Simulation summary

compound; symmetry; theory; volume [Å³/atom]
Cu6Ni; P-1, No. 2; HSE06; 11.7
MgCdSn2O6; R3; vdW-DF3-opt2; 12.3
AgRbO2; Cmcm, No. 63; r2SCAN; 21.2
Al4CdSbP3Se; Pm, No. 6; r2SCAN; 23.5